First-principles data

At the transition-state theory on HSE06-D3(BJ)//r2SCAN+rVV10 with a CCSD(T) cluster correction level, the reaction SbH3(g) → SbH2* + H* (dissociative adsorption) at two bonded surface atoms (bare Si and bare Si) on otherwise H-covered Si(110) (1.25 nm² cell) (remark: r2SCAN+rVV10 missed its lab check on barriers) shows a log10 of the surface reaction rate constant in s⁻¹, starting from the adsorbed state, at 800 °C of 11.3 and a log10 of the surface reaction rate constant in s⁻¹, starting from the adsorbed state, at 1000 °C of 11.4.